Calculated properties

| compound | system | method | remark | result |
|---|---|---|---|---|
| a-Al2O3 with a surface OH coverage of 7.2 per nm² | tetrakis(dimethylamido)molybdenum adsorbed on a full inhibitor layer of bis(dimethylamino)dimethylsilane (bound by SiMe2(NMe2)2 + H* → SiC4H12N* + C2H7N; 1.8 per nm²), 1.11 nm² cell | transition-state theory on HSE06-D3(BJ)//r2SCAN+rVV10 | not checked against measurements; one patch of a glass that a learned potential made; the slab has a lower form; with estimated vibrations | log10 of the rate constant of molecular desorption in s⁻¹ (150 °C) 11.9 |
| bare tungsten(110) | bis(cyclopentadienyl)dihydridomolybdenum adsorbed on a full inhibitor layer of acetylacetone (enol) (bound by Hacac → C5H7O2* + ½ H2; 2.7 per nm²), 1.48 nm² cell | transition-state theory on rev-vdW-DF2//r2SCAN+rVV10 | not checked against measurements; with estimated vibrations | log10 of the rate constant of molecular desorption in s⁻¹ (150 °C) 12.7 |
| a-HfO2 with a surface OH coverage of 6.7 per nm² | (cyclopentadienyl)tris(dimethylamido)hafnium adsorbed on a full inhibitor layer of pivalic acid (bound by tBuCOOH + OH* → C5H9O2* + H2O; 3.3 per nm²), 1.19 nm² cell | transition-state theory on optB88-vdW//r2SCAN+rVV10 | not checked against measurements; one patch of a glass that a learned potential made; with estimated vibrations | log10 of the rate constant of molecular desorption in s⁻¹ (150 °C) 9.3; log10 of the rate constant of molecular desorption in s⁻¹ (250 °C) 11.2; log10 of the rate constant of molecular desorption in s⁻¹ (350 °C) 12.4 |
| bare copper(111) | tricarbonyl(2,3-dimethylbutadiene)ruthenium adsorbed on a full inhibitor layer of 3-hexyne (bound by hexyne → C6H9* + ½ H2; 2.7 per nm²), 1.48 nm² cell | transition-state theory on r2SCAN+rVV10 | not checked against measurements; with estimated vibrations | log10 of the rate constant of molecular desorption in s⁻¹ (150 °C) 12.2 |
| amorphous SiO2 with 4.1 OH per nm² | tetrakis(dimethylamido)hafnium adsorbed on a full inhibitor layer of dichlorodimethylsilane (bound by SiMe2Cl2 + H* → SiC2H6Cl* + HCl; 2.8 per nm²), 1.45 nm² cell | transition-state theory on optB88-vdW//r2SCAN+rVV10 | not checked against measurements; one patch of a glass that a learned potential made; the slab has a lower form; with estimated vibrations | log10 of the rate constant of molecular desorption in s⁻¹ (150 °C) 9.4; log10 of the rate constant of molecular desorption in s⁻¹ (250 °C) 11.3; log10 of the rate constant of molecular desorption in s⁻¹ (350 °C) 12.5 |
| OH-covered Cu2O(100) (5.6 bridging OH per nm²), a model for native Cu oxide | H2 adsorbed on a full inhibitor layer of 3-hexyne (bound by hexyne + H* → C6H11*; 2.8 per nm²), 1.43 nm² cell | transition-state theory on rev-vdW-DF2//r2SCAN+rVV10 | r2SCAN+rVV10 missed its lab check on layers' densities and losses | log10 of the rate constant of molecular desorption in s⁻¹ (450 °C) 13.2 |
| Si(100)-(2×1), with one H on each dimer atom | TiBr4 adsorbed, 1.18 nm² cell | transition-state theory on HSE06-D3(BJ)//r2SCAN+rVV10 | not checked against measurements | log10 of the rate constant of molecular desorption in s⁻¹ (150 °C) 10.2; log10 of the rate constant of molecular desorption in s⁻¹ (250 °C) 11.4; log10 of the rate constant of molecular desorption in s⁻¹ (350 °C) 12.3; log10 of the rate constant of molecular desorption in s⁻¹ (450 °C) 12.8 |
| clean (100)-oriented TiN surface | (benzene)(1,3-cyclohexadiene)ruthenium adsorbed on a full inhibitor layer of acetic acid (bound by AcOH → C2H3O2* + ½ H2; 5.6 per nm²), 1.78 nm² cell | transition-state theory on r2SCAN+rVV10 | not checked against measurements; with estimated vibrations | log10 of the rate constant of molecular desorption in s⁻¹ (150 °C) 12.0 |
| bare ruthenium(0001) | (diisopropylamino)silane adsorbed on a full inhibitor layer of butanethiol (bound by BuSH → C4H9S* + ½ H2; 5.7 per nm²), less one molecule per cell,, 1.57 nm² cell | transition-state theory on optB88-vdW//r2SCAN+rVV10 | not checked against measurements; with estimated vibrations | log10 of the rate constant of molecular desorption in s⁻¹ (150 °C) 10.0; log10 of the rate constant of molecular desorption in s⁻¹ (250 °C) 11.5; log10 of the rate constant of molecular desorption in s⁻¹ (350 °C) 12.4 |
| amorphous WO3 slab with a surface OH density of 4.1 per nm², modeling the native oxide on tungsten | (dimethylamino)trimethylsilane adsorbed, 1.46 nm² cell | transition-state theory on rev-vdW-DF2//r2SCAN+rVV10 | not checked against measurements; one patch of a glass that a learned potential made | log10 of the rate constant of molecular desorption in s⁻¹ (150 °C) 12.9 |
| amorphous InGaZnO4 with 6.9 OH per nm² | tetrakis(dimethylamido)hafnium adsorbed on a full inhibitor layer of butanethiol (bound by BuSH + OH* → C4H9S* + H2O; 5.2 per nm²), 1.16 nm² cell | transition-state theory on optB88-vdW//r2SCAN+rVV10 | not checked against measurements; one patch of a glass that a learned potential made; the slab has a lower form; with estimated vibrations | log10 of the rate constant of molecular desorption in s⁻¹ (150 °C) 8.2; log10 of the rate constant of molecular desorption in s⁻¹ (250 °C) 10.3; log10 of the rate constant of molecular desorption in s⁻¹ (350 °C) 11.7 |
| non-crystalline Si3N4 with 4.3 surface NH2 and 4.3 surface NH per square nanometer | MoO2Cl2 adsorbed on a full inhibitor layer of CF3C2H4SH (bound by CF3C2H4SH + NH2* → C3H4SF3* + NH3; 3.4 per nm²), 1.16 nm² cell | transition-state theory on ωB97M-V//r2SCAN+rVV10 | not checked against measurements; one patch of a glass that a learned potential made; the slab has a lower form; with estimated vibrations | log10 of the rate constant of molecular desorption in s⁻¹ (250 °C) 12.4 |
| bare Mo(110) | tetrakis(dimethylamido)hafnium adsorbed on a full inhibitor layer of (dimethylamino)trimethylsilane (bound by SiMe3(NMe2) → SiC5H14N* + ½ H2; 2.0 per nm²), 1.54 nm² cell | transition-state theory on optB88-vdW//r2SCAN+rVV10 | not checked against measurements; with estimated vibrations | log10 of the rate constant of molecular desorption in s⁻¹ (150 °C) 11.1; log10 of the rate constant of molecular desorption in s⁻¹ (250 °C) 12.7 |
| a-TiO2 with a surface OH coverage of 4.1 per nm² | MoCl5 adsorbed on a full inhibitor layer of (dimethylamino)trimethylsilane (bound by SiMe3(NMe2) + H* → SiC3H9* + C2H7N; 3.4 per nm²), 1.46 nm² cell | transition-state theory on HSE06-D3(BJ)//r2SCAN+rVV10 | not checked against measurements; one patch of a glass that a learned potential made; with estimated vibrations | log10 of the rate constant of molecular desorption in s⁻¹ (250 °C) 11.6; log10 of the rate constant of molecular desorption in s⁻¹ (400 °C) 12.7 |
| m-ZrO2(-111) hydroxylated with 4.5 bridging OH nm⁻² | full inhibitor layer of pyridine (bound by pyridine → pyridine*), 1.33 nm² cell, 3.8 molecules per nm² | transition-state theory on r2SCAN+rVV10 | this method missed its lab check on layers' densities and losses; this layer may not form | log10 of the rate constant of molecular desorption in s⁻¹ (150 °C) 5.7; log10 of the rate constant of molecular desorption in s⁻¹ (250 °C) 7.8; log10 of the rate constant of molecular desorption in s⁻¹ (350 °C) 9.3; log10 of the rate constant of molecular desorption in s⁻¹ (450 °C) 10.3 |